Calculated properties

According to rev-vdW-DF2, CC(O)CO* → CC(C)O* + O* on Ir(100) has a C-O distance in the transition state (breaking bond) of 1.96 Å, a magnitude of the transition state's imaginary frequency (rigid slab) of 384 cm-1, a net Bader charge on the adsorbate in the transition state of -1.17 e and a zero-point correction to the forward barrier of -0.04 eV.